First-principles data

Hf2Ni2Pd (space group P4/mbm), (310) surface, no spin / r2SCAN / work function Φ 4.26 eV
RuSn15Mg16O48 (space group R3) / r2SCANh (remark: the magnetic order is undecided) / maximum local magnetic moment 1.17 Bohr magnetons / saturation magnetization 0.03 T
Ta2NiBa3O9 (space group P-3m1), neutral O-site vacancy (V_O), under oxygen-rich conditions / r2SCAN+U / defect formation energy 6.42 eV
MgTiMoP3O12 (space group R3c) / r2SCAN+U / mean atomic volume 12.5 Å³/atom